| compound | space group | case | method | remark | result |
|---|---|---|---|---|---|
| Mn2GaSi | P4/mmm | - | r2SCAN meta-GGA | - | DOS within ~0.2 eV of EF 0.379 states/eV per atom; average Fermi velocity 4.653 10⁵ m/s; spin polarization around the Fermi energy -18.06 %; maximum site-projected spin moment 2.602 μB |
| PdCu2 | C2/m | - | r2SCAN meta-GGA | - | DOS within ~0.2 eV of EF 0.310 states/eV per atom |
| In4BiSb3 | I4mm | - | HSE06 hybrid DFT | - | DOS within ~0.2 eV of EF 0.224 states/eV per atom |
| HfV2Ga4 | I4/mmm | - | MS-PBEl | - | DOS within ~0.2 eV of EF 0.356 states/eV per atom |
| Y2ZnAl | Amm2 | - | rev-vdW-DF2 | - | DOS within ~0.2 eV of EF 1.106 states/eV per atom; average Fermi velocity 2.398 10⁵ m/s |
| HgMn3STe3 | Amm2 | in the unit cell of HgZn3STe3 | r2SCAN meta-GGA | - | DOS within ~0.2 eV of EF 0.076 states/eV per atom; spin polarization around the Fermi energy 34.53 %; maximum site-projected spin moment 4.498 μB |
| LiScCu4 | F-43m | - | r2SCAN meta-GGA | - | DOS within ~0.2 eV of EF 0.639 states/eV per atom |
| TiIn4N5 | I-4m2 | - | r2SCAN+rVV10 | - | DOS within ~0.2 eV of EF 0.225 states/eV per atom |
| CaIrRuSn2 | I-4m2 | - | HSE06 hybrid DFT | - | DOS within ~0.2 eV of EF 0.393 states/eV per atom; GH 37.43 GPa; VRH Young's modulus 100.1 GPa; C11 168.8 GPa; C12 61.47 GPa; C13 74.30 GPa |
| Nb4Ta3Mo2 | P-3m1 | - | AM05 | doubtful | DOS within ~0.2 eV of EF 1.021 states/eV per atom |
| inverse Heusler Mn2FeAl | F-43m | on the lattice of Mn2FeGa | DFT-LDA | doubtful | DOS within ~0.2 eV of EF 1.443 states/eV per atom; average Fermi velocity 1.186 10⁵ m/s; spin polarization around the Fermi energy 67.15 %; maximum site-projected spin moment 1.619 μB |
| Mn3HgTe4 | Pm | - | DFT-LDA | not the ground state | DOS within ~0.2 eV of EF 0.429 states/eV per atom; spin polarization around the Fermi energy -51.39 %; maximum site-projected spin moment 4.225 μB |
| CdRh2Sn | Fm-3m | - | r2SCAN meta-GGA | - | DOS within ~0.2 eV of EF 0.621 states/eV per atom; average Fermi velocity 3.925 10⁵ m/s |
| Si5C | Imm2 | under 3 GPa pressure | DFT (PBEsol) | - | DOS within ~0.2 eV of EF 0.090 states/eV per atom; intraband plasma frequency ωp (isotropic average) 1.881 eV; ρ0λ averaged over transport directions 70.48 10⁻¹⁶ Ω m² |
| FePt5 | Cmmm | - | r2SCAN meta-GGA | - | DOS within ~0.2 eV of EF 0.731 states/eV per atom; spin polarization around the Fermi energy -14.97 %; maximum site-projected spin moment 3.570 μB |
| Nb3Rh | Fm-3m | - | DFT (PBEsol) | - | DOS within ~0.2 eV of EF 0.661 states/eV per atom; average Fermi velocity 3.628 10⁵ m/s |